## monoclinic HfO2 [P21/c], As on Hf's site, net spin 1 μB at charge -2 and 0 μB at charge -3
HISS results
remark: one charge is never the lowest (negative U); the same atoms are lower as another defect; the host also self-traps holes; such values missed their lab check
vertical transition energy for radiative hole capture, initial charge state -3: 4.51 eV